Computed values

At the r2SCAN+U level, LiSrLa3MnO8 [Amm2] shows a hole mass (along c) of 1.7 m_e, a hole mass (along b) of 4.2 m_e and a hole mass (along a) of 5.8 m_e.
According to r2SCAN, Li₃NpO₄ [No. 139] has a hole mass (in the ab plane) of 3.0 m_e.
At the r2SCAN+rVV10 level, Rb₂SrCdBr₆ [No. 14] shows a hole mass (along b) of 7.6 m_e, a hole mass (at 15° from a) of 8.6 m_e and a hole mass (at 15° from the normal to the ab plane) of 9.3 m_e.
At the r2SCAN level, RbNa₂Np₂O₇ [No. 139] shows a hole mass (in the ab plane) of 11 m_e.
At the r2SCAN+U level, CeInSn₂Br₈ [No. 10] shows a hole mass (along b) of 0.53 m_e, a hole mass (at 3° from [101]) of 0.81 m_e and a hole mass (at 6° from [10−1]) of 3.3 m_e.
At the r2SCAN+rVV10 level, C₂₀H₁₂B₂Br₂ [No. 14] shows a hole mass (at 3° from the normal to the bc plane) of 1.7 m_e and a hole mass (at 3° from c) of 8.0 m_e.
At the r2SCAN level, cotunnite-type barium hydride shows a hole mass (along b) of 0.99 m_e, a hole mass (along c) of 1.4 m_e and a hole mass (along a) of 6.5 m_e.
According to r2SCAN+rVV10, ZnScInSe₃ [No. 11] has a hole mass (at 9° from a) of 0.40 m_e, a hole mass (along b) of 0.91 m_e and a hole mass (at 9° from the normal to the ab plane) of 0.97 m_e.
At the r2SCAN level, BaSnGe₃O₉ [No. 188] shows a hole mass (in the ab plane) of 11 m_e and a hole mass (along c) of 2.3 m_e.
According to r2SCAN, KSc(CO₃)₂ [No. 148] has a hole mass (in the ab plane) of 7.7 m_e and a hole mass (along c) of 40 m_e.
According to r2SCAN, NaCa₂AtO₆ [No. 14] has a hole mass (at 5° from the normal to the bc plane) of 14 m_e, a hole mass (along b) of 20 m_e and a hole mass (at 5° from c) of 21 m_e.
According to r2SCAN+rVV10, RbZnI3 [Cmc21] has a hole mass (along a) of 0.89 m_e, a hole mass (along b) of 3.6 m_e and a hole mass (along c) of 4.5 m_e.
According to r2SCAN+rVV10, KAgBeBr₄ [No. 11] has a hole mass (along b) of 4.9 m_e, a hole mass (at 2° from [101]) of 11 m_e and a hole mass (at 15° from [10−1]) of 21 m_e.
At the r2SCAN+rVV10 level, ordered RbI₀.₂₅Br₀.₇₅ [No. 65] shows a hole mass (along c) of 1.1 m_e and a hole mass (along a) of 21 m_e.
At the r2SCAN+U level, Li₂FeF₅ [No. 63] shows a hole mass (along c) of 10 m_e and a hole mass (along b) of 13 m_e.
According to r2SCAN, Rb₄MgF₆ [No. 167] has a hole mass (in the ab plane) of 31 m_e and a hole mass (along c) of 13 m_e.
At the r2SCAN level, ordered CuGaTe₀.₅S₁.₅ [No. 5] shows a hole mass (at 25° from the normal to the ab plane) of 0.36 m_e, a hole mass (along b) of 0.80 m_e and a hole mass (at 25° from a) of 1.8 m_e.
At the r2SCAN+rVV10 level, AgBiSnS3 [P21/m] shows a hole mass (along b) of 0.30 m_e, a hole mass (at 19° from [10−1]) of 0.76 m_e and a hole mass (at 21° from the normal to the ab plane) of 1.6 m_e.
According to r2SCAN, Ca₁₁Mn₂N₁₀ [No. 8] has a hole mass (along a) of 3.2 m_e and a hole mass (along b) of 4.0 m_e.
At the r2SCAN level, Cs3(B12H12)I [R-3m] shows a hole mass (in the ab plane) of 1.8 m_e and a hole mass (along c) of 2.1 m_e.
At the r2SCAN+rVV10 level, C₁₆H₂₂F₄I₂N₂ [No. 2] shows a hole mass (along a) of 1.7 m_e and a hole mass (at 12° from b) of 17 m_e.
According to r2SCAN+rVV10, KSrBiCl₆ [No. 163] has a hole mass (in the ab plane) of 34 m_e and a hole mass (along c) of 33 m_e.
According to r2SCAN+rVV10, ScCmCl6 [C2] has a hole mass (at 13° from the normal to the ab plane) of 1.2 m_e, a hole mass (along b) of 5.0 m_e and a hole mass (at 13° from a) of 5.9 m_e.
At the r2SCAN+rVV10 level, SnF₂ (stannous fluoride) [No. 9] shows a hole mass (at 10° from c) of 0.52 m_e, a hole mass (at 10° from the normal to the bc plane) of 4.2 m_e and a hole mass (along b) of 5.9 m_e.